Simulation summary

r²SCAN+rVV10 shifted to the HSE06 gap predicts that ReHCl6 (P-1) has a calculated offset of the absorption onset above the band gap of 0.08 eV, a threshold energy for direct absorption of 10 per micrometer of 1.41 eV, an α_dir(589 nm) of 2.6 per μm and a limiting efficiency of a 0.5-micrometre-thick solar cell based on the direct absorption spectrum of 28.0 %. r²SCAN+rVV10 shifted to the HSE06 gap gives BaLaGaS4 (P21/m) a calculated offset of the absorption onset above the band gap of 1.06 eV, a threshold energy for direct absorption of 10 per micrometer of 3.96 eV, an α_dir(589 nm) of 0.00 per μm and a limiting efficiency of a 0.5-micrometre-thick solar cell based on the direct absorption spectrum of 1.3 %. DFT-r2SCAN gives BaRu2O6 (P-31m) a bulk modulus divided by modulus of rigidity of 2.65, a longitudinal sound velocity v_L of 5.28 km s⁻¹, a transverse sound velocity of 2.64 km s⁻¹, an average acoustic velocity of 2.97 km s⁻¹, a Debye temperature of 359 K and a minimum lattice contribution to the thermal conductivity of 0.97 W/(m·K). r²SCAN+U predicts that Mg2NiIrO6 (P21/c) has a rigidity modulus of 77.6 GPa, an E of 201 GPa, a Poisson's ratio (μ) of 0.29, a ρ of 6.61 g/cc, a hydrostatic bulk modulus of 160 GPa and a universal elastic anisotropy (A_U) of 0.11. r²SCAN+U predicts that Cu2Fe3Sn(PO4)6 (P1) has a V_zz(Sn) of 2.75 ×10²¹ V/m² and an asymmetry parameter of the electric field gradient at Sn of 0.93. DFT-r2SCAN gives Ti4ZnIn3 (P4/mmm) a ΔE_f of -0.26 eV atom⁻¹. r²SCAN+rVV10 predicts that Rb2KIrCl6 (P-3m1) has a ΔE_f of -1.70 eV atom⁻¹. r²SCAN+rVV10 predicts that NaTl4In3Br8 (R-3m) has a hull distance of 56 meV per atom, an E_coh per atom of 2.82 eV atom⁻¹, a ρ of 5.48 g/cc and a formation energy E_f calculated with spin–orbit coupling (SOC) of -0.878 eV atom⁻¹. r²SCAN+rVV10 predicts that CsHgInBr4 (C2/m) has a ΔE_f of -1.13 eV atom⁻¹. DFT-r2SCAN predicts that CsLiRe2O8 (P-3m1) has a cesium 5p occupation number per atom of 6.0, an occupied Cs 5p band centre relative to the VBM of -5.26 eV, a rhenium 5d occupation number per atom of 3.9, an occupied Re 5d band centre relative to the VBM of -3.93 eV, an oxygen 2p occupation number per atom of 4.7 and an occupied O 2p band centre relative to the VBM of -1.79 eV. DFT-r2SCAN predicts that La2Pd4Zn3In (P-4m2) has a ρλ figure of merit along the worst transport axis of 22.0 ×10⁻¹⁶ Ω m². DFT-HSE06 predicts that BS (P-3m1) has a calculated E_g of 3.03 eV. When BS (rhombohedral (r-BS), R-3m) is measured, the optical gap is 3.1 eV (powder, absorption onset at 400 nm, p-type, UV-vis absorption).